DFT results

Crystal, Symmetry, Functional, Result
Nb2Co, "I4/mcm, tetragonal", r2SCAN, interband imaginary permittivity ε″ at 0.5 eV 119; interband imaginary permittivity ε″ at 0.75 eV 75; interband imaginary permittivity ε″ at 1 eV 56; interband imaginary permittivity ε″ at 1.25 eV 48; interband imaginary permittivity ε″ at 1.5 eV 47; interband imaginary permittivity ε″ at 2 eV 32
AcFePtO6, "P312, trigonal", r2SCAN+U, maximum local spin magnetic moment μ_spin within a sphere 2.83 Bohr magnetons